According to PBEsol (partly with r2SCAN force constants) + T-matrix and Boltzmann transport, tin replacing arsenic (Sn_{As}) in zinc-blende GaAs (defects of charge -1 at 1 × 10²⁰ cm⁻³, no scattering by free electrons or holes) (remark: the same calculation in r2SCAN missed its lab check on dopants that give free carriers) has a lattice thermal conductivity at 300 K (with only the defect's mass change) of 32.1 W/(m K).
At the ωB97M(2) with measured sublimation enthalpies and rev-vdW-DF2's formation energy of the solid level, the deposition of RuAl2(s) from RuCl2(CO)3(g) and 4 Al(CH3)3(g), releasing 2 Al(CH3)2Cl(g), 3 CO(g) and 8 CH3(g) (remark: the same calculation in ωB97M-V missed its lab check) shows a reaction enthalpy at 298 K of 10.90 eV.
At the DD-r2SCAN + one-dimensional multiphonon theory with HSE06 coupling level, Si on N's site in β-Si3N4 (P63/m) (on the N site with 3 Si neighbours at a mean 1.73 Å, net spin 1 μB at charge +2 and 0 μB at charge +1) (remark: such values missed their lab check badly, and real capture can be far faster) shows a direct multiphonon capture cross-section at 300 K (hole capture at charge +1) of 1.5e-21 cm².
According to HSE06-D3(BJ)//r2SCAN+rVV10, the reaction C2H4(g) → C2H4* (addition to dangling bonds; one C atom bonds to each site) at an atom of a step's edge and a top atom bonded to it (bare Si and bare C) on otherwise H-covered 4H-SiC(000-1) with bilayer steps (2.62 nm² cell) (remark: not checked against measurements) has an adsorption energy before reaction (negative if bound) of -0.43 eV and a reaction energy (from the separated reactants to the product) of -2.62 eV.
According to PBE0-D3(BJ)//ωB97X-D3(BJ), the SiH3O⁺ (rearranged) + O + 2e⁻ channel in the electron ionization of gas-phase SiH3OO (parent molecule: silylperoxyl radical) (remark: not checked against measurements) has a thermochemical threshold energy at 0 K of 8.95 eV.
At the r2SCAN+rVV10 level, Ge-doped polar orthorhombic ZrO2 (Pca2₁) with Ge on 6.25% of cation sites (epitaxially strained to the (111) plane of the polar phase at +2% biaxial strain, in its own lowest-energy orientation, single Zr30Ge2O64 SQS) (remark: the best-oriented polar phase is strongly distorted) shows a mean Bader charge of Ge of 2.52 e, a mean Bader charge of Zr of 2.69 e and a mean Bader charge of O of -1.34 e.
According to ωB97M-V/SMD//B3LYP-D4 with no outer waters, aqueous [Cr(H2PO4)(H2O)5]²⁺ (octahedral, quartet, ligand bound by 1 phosphoryl O, protonated at phosphoryl O ×2; ligand, in any protonation state: phosphate) has a Wiberg bond order from Cr to the ligand's phosphoryl O of 0.49, a lowest Wiberg bond order from Cr to water of 0.32 and a highest Wiberg bond order from Cr to water of 0.37.
According to RPBE//rev-vdW-DF2, cyclo[CH(O)CH2CH2CHCHCH2CH2CH]* + * → cyclo[CCH(O)CH2CH2CHCHCH2CH2]* + H* over Ir(111) (remark: not checked against measurements) has a reaction energy (each species adsorbed separately) of -0.44 eV.
At the DD-r2SCAN level, the copper–fluorine complex (Cu_{Zn}–F_{O}) in zincite (ZnO) (lowest-energy configuration for each charge state) (remark: not checked against measurements) shows a transition level above valence band (+1/0) of 2.74 eV, a pressure coefficient of the transition level's height above the valence band (+1/0) of -1 meV/GPa and a pressure coefficient of the transition level's depth below the conduction band (+1/0) of 16 meV/GPa.
At the RPBE//rev-vdW-DF2 level, the reaction Ni(iPr-amd)2(g) + Si2H6(g) → NiSi2(s) + 2 CH3CH(CH3)NCCH2(g) + 2 CH3CN(g) + C2H2(g) + 7 H2(g) (iPr-amd: N,N'-diisopropylacetamidinate) (remark: this method missed its lab check, putting depositions too far uphill) shows an electronic reaction energy of 5.46 eV, a reaction free energy with each gas at 1 bar (200 °C) of -2.79 eV, a reaction free energy with each gas at 1 bar (300 °C) of -4.21 eV and a reaction free energy with each gas at 1 bar (400 °C) of -5.65 eV.
According to HSE06 on r2SCAN geometries, an O atom (bonded to 1 Ga and 2 Zn; 2.96 Å from the defect) at an O vacancy holding one H (charge -1; as H on metal; the missing O was bonded to 3 In and 1 Zn; nearest metals Zn at 1.6 Å, In at 1.9 Å, In at 2.4 Å, In at 2.4 Å and Ga at 3.5 Å) in amorphous InGaZnO4 (remark: such values missed their lab check; a learned potential made the glass; metals trap two of the electrons, and in HSE06 such forms are almost never as stable as charge +1) has a quadrupole coupling C_Q of ¹⁷O of 5.52 MHz.
At the DD-PBE0 level, O interstitial in amorphous In-Ga-O (In:Ga = 1:1) (site forming a peroxide in charge state 0, one O bonded to Ga (1.90 Å) and two In (2.18 and 2.53 Å), the other to two In (2.13 and 2.43 Å)) (remark: a learned potential made the glass; not checked against measurements, and a related check on crystals missed; one site in one model) shows a transition level below conduction band (0/-2) of 1.34 eV and a transition level above valence band (0/-2) of 2.17 eV.
At the transition-state theory on optB88-vdW//r2SCAN+rVV10 level, the reaction MoCl5 → MoCl4* + Cl* at a full inhibitor layer of CF3C2H4SH (bound by CF3C2H4SH + OH* → C3H4SF3* + H2O; 2.7 per nm²) on amorphous Al2O3 with 7.2 OH per nm² (1.11 nm² cell, gas at 10 Pa) (remark: not checked against measurements; from a constrained structure, not a true saddle; one patch of a glass that a learned potential made; the slab has a lower form; with estimated vibrations) shows a log10 of the rate constant of the reaction from the adsorbed state in s⁻¹ (400 °C) of 1.1.
According to harmonic transition-state theory on RPBE//rev-vdW-DF2, NiCl* + H* → Ni* + HCl* on Ni/Si-terminated NiSi(111) has a log10 of the forward rate constant in s⁻¹ (200 °C, per site at unit coverages) of -8.4, a log10 of the forward rate constant in s⁻¹ (300 °C, per site at unit coverages) of -4.5, a log10 of the forward rate constant in s⁻¹ (400 °C, per site at unit coverages) of -1.8 and a log10 of the backward rate constant in s⁻¹ (300 °C, per site at unit coverages) of 8.1.
At the LAK + Boltzmann transport with a constant relaxation time level, Al2 Au2 Sr1 (P4/nmm) (structure optimized with r2SCAN) (remark: the same calculation in r2SCAN missed its lab check on Hall coefficients for a constant mean free path; the mean Hall coefficient's sign depends on the scattering that is assumed; so anisotropic that a polycrystal's value can lie far from the mean) shows an ordinary weak-field Hall coefficient at 295 K (negative if electron-like) (field along a) of -1.69 ×10⁻¹⁰ m³/C, an ordinary weak-field Hall coefficient at 295 K (negative if electron-like) (field along c) of -0.122 ×10⁻¹⁰ m³/C and an ordinary weak-field Hall coefficient at 295 K (negative if electron-like) (averaged over directions) of -1.17 ×10⁻¹⁰ m³/C.
According to r2SCAN ΔSCF, a hydroxyl's O at an O vacancy holding two H (charge +2) in amorphous phase of In-Ga-Zn-O with 5:1:6 cation stoichiometry (remark: a learned potential made the glass; without the cell's charged background, about 0.2 eV higher per unit of positive charge; some sites include a lasting rearrangement of the glass) has a core-level O 1s binding-energy shift (relative to its element's mean in the defect-free film, mean over 4 sites) of 1.38 eV, a core-level O 1s binding-energy shift (relative to its element's mean in the defect-free film, lowest of 4 sites) of 0.91 eV and a core-level O 1s binding-energy shift (relative to its element's mean in the defect-free film, highest of 4 sites) of 1.71 eV.
At the optB88-vdW//r2SCAN+rVV10 level, MoCl5 adsorbed on a full inhibitor layer of benzotriazole (bound by benzotriazole → C6H4N3* + ½ H2; 5.0 per nm²), less one molecule per cell, on clean (100) surface of TiN (in-plane cell area 1.78 nm²) (remark: not checked against measurements; it binds more strongly between the inhibitors; its electronic state is in doubt; the adsorbed precursor is ionized, so this holds only at about one per cell) shows a molecular adsorption energy (negative if bound) of -1.13 eV.
According to LC-ωPBE-D3(BJ)/SMD//B3LYP-D4, the aqueous reaction of H3PO4 with the Ga-silicate model cluster [Ga(OH)3-OSi(OH)3]⁻ to break the Ga-O bond (plus 3 explicit H2O, etchant conc. 1 M, route beginning with attachment of the incoming group to the metal) (remark: this method missed its lab check; the change with temperature is unreliable; the metal has fewer neighbors than in many solids, so may react far more easily than its film; the metal may hold too few waters; ωB97M-V's barriers on metals are below measured ones; forms with a further bridge, which can be much lower, were left out) has a log10 of the Eyring rate per bond in s⁻¹ (80 °C, 1 mol/L of etchant) of 8.2 and a log10 of the Eyring rate per bond in s⁻¹ (160 °C, 1 mol/L of etchant) of 8.3.
According to ωB97M-V//PBE0-D3(BJ), the gas-phase reaction WO2F2 + SiH4 → WO2HF + SiH3F (remark: not checked against measurements) has a reaction enthalpy at 298 K of 1.7 kJ/mol, a Gibbs energy of reaction at 298 K and 1 bar of -5 kJ/mol, a Gibbs energy of reaction at 500 K and 1 bar of -9 kJ/mol and a Gibbs energy of reaction at 700 K and 1 bar of -13 kJ/mol.
At the HISS level, an O-Al2 dangling bond near the amorphous-Al2O3/monolayer-MoS2 heterointerface (1.7 Å into the a-Al2O3 from interface 1) (remark: one site in one model; the glass itself may hold the carrier; the same calculation in HSE06 missed its lab check) shows a transition level above valence band of monolayer MoS2 (0/-1) of 0.28 eV.
According to r2SCAN meta-GGA, an O vacancy in amorphous In-Ga-Zn oxide (In:Ga:Zn = 1:2:1) (32 sampled sites that can trap electrons, Fermi level at the conduction band minimum) (remark: a learned potential made the glass; not checked against measurements) has a share of sites whose stable charge is +2 of 53 % and a share of sites whose stable charge is 0 of 47 %.
At the B2GP-PLYP-D3(BJ)//ωB97X-D3(BJ) level, gaseous W(O)H2 (name: dihydridooxotungsten) (remark: the singlet is spin-contaminated, so the true gap is probably about twice this) shows an electronic energy of the singlet relative to the triplet of 0.29 eV.
At the B2GP-PLYP-D3(BJ)//ωB97X-D3(BJ) level, gaseous CuF(NH2) (name: amidofluorocopper) (remark: not checked against measurements; the double hybrid and the other functionals disagree; an electronic state is unsure) shows an anion vertical detachment energy of 3.68 eV.
At the HISS + transition-state theory with r2SCAN prefactors level, an O vacancy in amorphous In2O3 (180-atom sample no. 4) (remark: a learned potential made the glass; not checked against measurements; the highest saddle's energy is only estimated) shows a log10 of the defect's diffusivity in cm²/s (charge +2, at 100 °C) of -20.4, a log10 of the defect's diffusivity in cm²/s (charge +2, at 200 °C) of -16.4, a log10 of the defect's diffusivity in cm²/s (charge +2, at 300 °C) of -13.8 and a log10 of the defect's diffusivity in cm²/s (charge +2, at 400 °C) of -12.0.